Computed values

a rutile (001) TiO₂/SiO₂ SL (1 and 3 cation planes in turn, stress-free, space group Cmmm, the ideal rutile cell's axes a ≤ b) was studied in LDA (remark: not checked against measurements), where its a-axis lattice constant equals 4.263 Å, its cell parameter along the b axis equals 4.263 Å, its lattice constant c equals 2.743 Å, its volume per f.u. equals 24.92 Å3 and its largest cell-angle deviation Δθ_max from 90° equals 0.9 deg.
Within PBEsol, La-doped polar orthorhombic (Pca2_1) Hf₀.₅Zr₀.₅O₂ with La on 6.25% of cation sites, compensating vacancies on 1.56% and uncompensated vacancies on 3.12% of the O sites (zero stress, one Hf₁₅Zr₁₅La₂O₆₁ special quasirandom structure (SQS)) (remark: not checked against measurements) is found to have an a-axis lattice constant of 5.263 Å, a unit-cell edge b of 5.055 Å and a c of 5.085 Å.
Within r²SCAN+rVV10, oxygen-doped wurtzite Al₀.₇₅Sc₀.₂₅N (6.25% of the anion sites) with 2.08% compensating cation vacancies ((0001) film, biaxial strain ε = 0%, one quasi-random cation arrangement in an Al₃₅Sc₁₂N₄₅O₃ cell) (remark: not checked against measurements) is found to have an a-axis lattice constant of 3.221 Å and a c of 4.999 Å.
wurtzite GaN alloyed with Zn and Nb at 25% and 12.5% of the cation sites, respectively (zero stress, one Ga₃₀Zn₁₂Nb₆N₄₈ special quasirandom structure (SQS)) was studied in PBEsol (remark: not checked against measurements), where its a-axis lattice constant equals 3.234 Å and its c equals 5.222 Å.
hexagonal cobalt (space group No. 194) (under a sustained equitriaxial tensile stress of 2 GPa) was studied in RPBE, where its cell parameter a equals 2.525 Å and its lattice constant c equals 4.086 Å.
the 4-formula-unit SrTiO₃ perovskite supercell with 1 Zr substituted for Ti ((001) film, -3% epitaxial strain, P4 structure, pseudocubic cell with a ≤ b) was studied in r²SCAN+rVV10 (remark: not checked against measurements; for one orientation of the dopants), where its a-axis lattice constant equals 3.834 Å, its cell parameter along the b axis equals 3.834 Å, its lattice constant c equals 4.084 Å, its volume per f.u. equals 60.04 Å3 and its average bond angle at the anions bridging octahedra equals 166.6 deg.
rutile TiO2 ((101) film strained 25% of the way to the lattice of WO2, space group P21/c, the ideal rutile cell's axes) was studied in LDA (remark: not checked against measurements; its symmetry isn't settled), where its a-axis lattice constant equals 4.558 Å, its cell parameter along the b axis equals 4.629 Å, its lattice constant c equals 2.910 Å, its volume per f.u. equals 30.69 Å3 and its largest cell-angle deviation Δθ_max from 90° equals 1.0 deg.
tetragonal HfAg (space group No. 129) was studied in r2SCAN, where its cell parameter a equals 3.424 Å and its lattice constant c equals 6.592 Å.